DFT results

monoclinic HfO2 (space group P21/c), La on Hf's site, charge +1, spin 1, about C1 symmetry, nucleus: La with 7 O at 2.31 to 2.42 Å, part of the defect, 2.34 Å from the atom with the most spin / hybrid DFT (HSE06) (remark: a lower, rearranged state exists; the isotropic part lacks core polarization) / isotropic part of the ¹³⁹La hyperfine tensor 93.9 MHz / anisotropic ¹³⁹La hyperfine coupling constant b (A∥ = a + 2b) -17.2 MHz
Mg_Rh in RhSi(011) (structure type MnP, Si termination, depth 0.5 Å), axes b < a < c, Mg relaxes off the site / rev-vdW-DF2 / height h of Mg above the top atoms of the bare surface 0.40 Å / off-site displacement of Mg 1.00 Å / distance from the magnesium atom to its nearest silicon neighbor 2.66 Å / distance from the magnesium atom to its nearest rhodium neighbor 2.70 Å / net Bader charge of Mg 1.41 e / max. host atom displacement 0.19 Å
amorphous Ga-Zn oxide (Ga:Zn = 2:1), O atom (bonded to 2 Ga and 1 Zn; 3.52 Å from the defect) at an O vacancy (charge 0; the missing O was bonded to 3 Ga; nearest metals Ga at 1.4 Å, Ga at 1.6 Å, Ga at 2.3 Å, Zn at 3.2 Å and Ga at 3.3 Å) / DFT (r2SCAN) (remark: such values missed their lab check; a learned potential made the glass) / ¹⁷O quadrupolar coupling constant C_Q 6.14 MHz / electric-field-gradient (EFG) asymmetry η 0.57
CH<sub>3</sub>OH(ads) → CH<sub>3</sub>O(ads) + H(ads) on Mo(110) at a Br precoverage of 6.2 nm⁻², 1.12 nm² cell / harmonic transition-state theory on rev-vdW-DF2 (remark: this method missed its lab check on clean surfaces' barriers; any barrier to entering the layer is left out) / log10 of the reactive sticking coefficient at 300 °C, neglecting site blocking by the layer 0.0